Simulation summary

crystal  space group  system  method  result
cubic Na2S  -  -  DFT (r2SCAN)  mean lattice thermal conductivity at 300 K 7.062 W/(m K); mean lattice thermal conductivity at 300 K with a single isotope of each element 7.086 W/(m K)
spinel GeSi2N4  -  at 7.5 GPa  PET-OMat-S (machine-learned potential)  mean lattice thermal conductivity at 300 K 91.50 W/(m K); mean lattice thermal conductivity at 300 K with a single isotope of each element 101.6 W/(m K)
Cu2TlNaTe2  P-3m1  -  DFT (r2SCAN)  mean lattice thermal conductivity at 300 K 0.994 W/(m K); lattice thermal conductivity across the c axis at 300 K 1.339 W/(m K); lattice thermal conductivity along the c axis at 300 K 0.304 W/(m K); mean lattice thermal conductivity at 300 K with a single isotope of each element 0.998 W/(m K)
ordered Si0.375Ge0.625  P-43m  -  DFT (r2SCAN)  mean lattice thermal conductivity at 300 K 67.79 W/(m K); mean lattice thermal conductivity at 300 K with a single isotope of each element 80.78 W/(m K)